Calculated properties

RuCoGeSi (P4mm) by SevenNet-0 (machine-learned potential) (remark: without LO-TO splitting) -> highest-frequency Γ mode without LO–TO splitting 340 cm⁻¹
delta3-MoN, -3% isotropic strain within the (0001) plane by DFT-PBEsol -> strain perpendicular to the (0001) plane 1.793 %
24R-ZnS, +3% isotropic strain within the (11$\bar{2}$0) plane by DFT-PBE -> lattice parameter c 77.78 Å, calculated density 3.856 g/cm^3, mean nearest-neighbour (NN) spacing 2.377 Å, shortest S–X distance (X in the first shell) 2.376 Å, distance from sulfur to the furthest atom in its first coordination sphere 2.411 Å, strain perpendicular to the (11$\bar{2}$0) plane -2.044 %; vs measured: unstrained ZnS (21R, R3m): a = 3.82, c = 65.52 Å (hexagonal axes); unstrained ZnS (phase not stated): density = 4.09 g/cm³ (Irtran 2)
In$_2$GaScAs$_4$ (P3m1) by MACE-MPA-0+D3(BJ) (machine-learned potential) -> elastic stiffness coefficient c$_{44}$ 8.92 GPa